Q: What does GGA-PBEsol give for Sc5Pt4Li in No. 123 ((001) plane strained biaxially by -2.4%)?
A: The volume is 17.6 Å³ per atom.

Task: estimate the r²SCAN result for AgCu3Zn4 in No. 123 (-1.5% [001] uniaxial strain) (remark: doubtful: the k-mesh, or the interpolation on it, may be too coarse).
Answer: shortest distance from Ag to its first shell of neighbours 2.660 Å and mean transverse strain 0.618 %

Task: estimate the HSE result for MnFe8Pd3 in No. 47.
Answer: volume 14.0 Å³ per atom

Q: What does r²SCAN give for Mg2LaPt in No. 63?
A: The energy of formation is -0.76 eV per atom.